Computed values

Calculations on a 2D sheet of WNbS₄ (Cm) (1 layer) with PBE+D3(BJ) yield an electronic DOS in a window of about ±0.2 eV centered on the Fermi energy of 0.457 states/eV per atom.